First-principles data

Q: What does HSE06@PBE give for Mg2 O3 Zn1 [No. 71] (+2% biaxial strain in the (010) plane, other dimensions held)?
A: The computed minimum vertical band gap is 4.542 eV.

Task: estimate the PBE0 result for In2PSb [P-4m2] (+1.2% shear strain between [100] and [001]).
Answer: computed minimum vertical band gap 0.933 eV

Q: What does HSEsol give for Mg1 O4 Pb3 [No. 107] (+0.75% biaxial strain in the (001) plane)?
A: The computed minimum vertical band gap is 3.088 eV.

Q: What does GFN1-xTB (tight binding) give for Mo4SSe7 [Cm] (remark: doubtful: it relaxed to a cell whose proportions differ from the given one's by over 8%)?
A: The computed minimum vertical band gap is 1.089 eV.

Task: estimate the HSE06@PBE result for Al1 B2 Ga1 N4 [No. 38] (+2% uniaxial strain along [100], other dimensions held).
Answer: computed minimum vertical band gap 4.517 eV

Task: estimate the HSE06@PBE result for Al2 Mg3 N4 [No. 15] (-0.75% biaxial strain in the (010) plane).
Answer: computed minimum vertical band gap 4.101 eV

Q: What does GW (G0W0 from PBE) give for zinc blende ZnSe?
A: The computed minimum vertical band gap is 2.099 eV.
As measured, it has a band gap of 2.8 eV (0 K).

Task: estimate the GW (G0W0 from PBE) result for Cs1 I3 Pb1 [No. 221] (on the lattice of CsPbBr3).
Answer: computed minimum vertical band gap 1.117 eV